Simulation summary

formula; symmetry; theory; formation enthalpy [eV per atom]
NaLaZr2O6; R3; r²SCAN-L; -3.4
SnGe8Si3; P3m1; DFT-r2SCAN; 0.1